Computed values

formula  space group  case  theory  remark  result
gas-phase reaction MoCpH(CO)3 + NH3 → MoCp(NH2)(CO)3 + H2  -  -  r2SCAN-D4//PBE0-D3(BJ)  not checked against measurements  ΔH(298 K) of reaction 79.4 kJ/mol
uncharged aqueous species [Cr(HO2)2(OH)(H2O)3]  -  octahedral, quartet, ligand bound by 2 O, protonated at O ×2; ligand, in any protonation state: peroxide  ωB97M-V/SMD//B3LYP-D4 with 12 explicit outer waters  -  total IAO charge on the outer water molecules 0.06 e
the gas-phase dissociative ionization e⁻ + SnMeBr → SnBr⁺ + CH3 + 2 e⁻  -  -  CCSD(T)//ωB97X-D3(BJ)  not checked against measurements  thermochemical threshold E_th(0 K) 9.44 eV
rhodium  Fm-3m, No. 225  interstitial fluorine diffusion  DFT-r2SCAN  not checked against measurements  E_m (3D diffusion, without ZPE) 1.03 eV; ZPE-corrected migration barrier for 3D diffusion 0.97 eV
the gas-phase ligand exchange WCl6 + SiH2I2 → WCl5I + SiH2ClI  -  -  r2SCAN-D4//ωB97X-D3(BJ)  not checked against measurements  singlet TS enthalpy relative to isolated reactants (T = 298 K) 153.9 kJ/mol
Al3Zr  Pm-3m  Zr vacancy  r2SCAN + dilute-defect thermodynamics  this method missed its lab check on diffusion in compounds  apparent defect formation energy at 300 °C, stoichiometric composition 0.67 eV; effective defect formation energy E_f,eff from the local Arrhenius slope of concentration at 300 °C, off-stoichiometric with 0.2 at.% excess Al 0.00 eV; effective defect formation energy E_f,eff from the local Arrhenius slope of concentration at 300 °C, off-stoichiometric with 0.2 at.% excess Zr 1.46 eV
fragmentation of adsorbed SiH3SiH2SiH2 into SiH3SiH2 and SiH2 adspecies on Si-terminated Mo5Si3(110)  -  -  r2SCAN+rVV10//rev-vdW-DF2  the same calculation in rev-vdW-DF2 missed its lab check; a bond is so stretched that an adsorbate may be little more than its pieces  transition-state energy relative to the adsorbed reactant 0.50 eV
atomic Cl adsorbed on W(110), with half a layer of O in threefold hollows (2×1)  -  areal density of adsorbates: 0.88 nm⁻²  r2SCAN+rVV10  -  net QTAIM charge of the adsorbate -0.55 e; adsorption-induced work function change 0.00 eV; absolute Hirshfeld spin moment of the adsorbate 0.00 Bohr magnetons